compound, symmetry, method, bulk modulus B [GPa], measured
Ag2Ga2TeS3, No. 5, r2SCAN+rVV10, 60, -
Th2Pd2In, No. 127, r2SCAN, 107, -
Cd4Se3S, No. 25, r2SCAN+rVV10, 56, -
Ga2V4O9, P-3c1, r2SCAN+rVV10, 232, -
La4PtTe3, No. 65, r2SCAN, 55, -
FePd4, No. 87, r2SCAN, 184, -
Y3GaSe2, No. 71, r2SCAN, 72, -
LiPtGe, Pnma, PBEsol, 92, -
ScSbTe, Pnma, r2SCAN+rVV10, 69, -
CsGaS3, No. 14, r2SCAN, 13, -
LaZnSbO, P4/nmm, r2SCAN+rVV10, 69, -
Cu2ZnO4, I41/amd, r2SCAN, 96, -
Ta3AlC4, No. 221, r2SCAN, 311, -
Fe7Ni2, No. 69, r2SCAN, 182, -
Zr3Al3C5, No. 194, r2SCAN, 206, bulk modulus = 202 GPa (ceramic)
PrAg2Sn2, I4/mmm, r2SCAN+rVV10, 79, -
MnV2O4, Fd-3m, r2SCAN, 177, -
Fe5Sn, No. 164, r2SCAN+rVV10, 155, -
Sc3Cu4Si4, No. 71, r2SCAN, 128, -
Ba3Gd2O7, No. 139, r2SCAN, 95, -
Ru3Os, No. 194, r2SCAN, 362, -
Y4CBi2, No. 139, r2SCAN+rVV10, 67, -
KLiS, No. 194, r2SCAN+rVV10, 31, -
Hf2ZrGaC, No. 63, r2SCAN, 151, -
Ba3Rh3Tl, No. 63, r2SCAN, 48, -
Ba6Bi3O2, I4/mmm, r2SCAN+rVV10, 35, -
Sr3Ga3Al, No. 44, r2SCAN+rVV10, 38, -
HfZnGa, P-6m2, r2SCAN, 128, -
CaVO2, No. 227, r2SCAN+U, 147, -
BaSr2AlO4F, No. 140, r2SCAN, 100, -
BiTe2, No. 12, r2SCAN+rVV10, 27, -
Ag4TeS5, No. 87, r2SCAN+rVV10, 80, -